First-principles data

r2SCAN gives CdS3Te2Zn4 in P1, no. 1 an average high-frequency dielectric constant of 6.553 and an orientationally averaged refractive index in the long-wavelength limit of 2.560.

vdW-DF2 predicts that As2GeMg2P2Pb in C2, no. 5 has an atomic volume of 27.9 Å³ per atom.

WC predicts that HfRuIrIn in F-43m has a heat of formation of -0.60 eV/atom.

PET-OMat-S (machine-learned potential) gives ZrTiSi in Fmmm a heat of formation of -0.69 eV/atom.

HSE06 gives Cd3ZnSe3Te in Cm (at 4.5 GPa) a unit-cell edge length a of 15.70 angstrom, a b of 4.210 angstrom, a cell parameter along the c axis of 7.324 angstrom, a ρ of 5.945 g/cm3, a mean NN distance of 2.533 angstrom and a minimum first-shell distance around Se of 2.435 angstrom.

PET-OMat-S (machine-learned potential) gives CdHgZnS3 in Cm a heat of formation of -0.52 eV/atom.

HSE06 predicts that Cd2PbRb2S4 in C2/m, no. 12 has a lowest optical phonon frequency at Γ (imaginary shown as negative) of 22.64 cm^-1.

HSE06 predicts that Ba2BiCd6Sb in Amm2, no. 38 has a heat of formation of -0.49 eV/atom.

PBEsol gives AlGa5Sb6 in P3m1, no. 156 an atomic volume of 28.6 Å³ per atom.

r2SCAN gives cubic perovskite CsHgF3 in Pm-3m (remark: doubtful) a hole conductivity effective mass (directional harmonic mean) of 0.872 m0.

MACE-MPA-0 (machine-learned potential) gives GdOSi in C2/m, no. 12 a heat of formation of -2.21 eV/atom.

r2SCAN predicts that HfO6SnTi in P312, no. 149 (4.5 GPa) has an atomic volume of 11.2 Å³ per atom.